Simulation summary

Task: estimate the HSE06 (partly with r²SCAN force constants) + T-matrix and Boltzmann transport result for Fe on C's site in 4H-SiC (P63mc) (4H polytype, quasi-cubic (k) C site, neutral, Fe relaxed off the site, like an interstitial beside a vacancy, 1e20 defects/cm³, averaged over directions) (remark: the same calculation in r2SCAN missed its lab check; from a small supercell, whose images affect the defect strongly).
Answer: lattice thermal conductivity at 300 K with a boundary scattering length of 20 nm 22.7 W m-1 K-1, lattice thermal conductivity at 300 K with a boundary scattering length of 100 nm 43.2 W m-1 K-1 and lattice thermal conductivity at 300 K with a boundary scattering length of 1000 nm 71.0 W m-1 K-1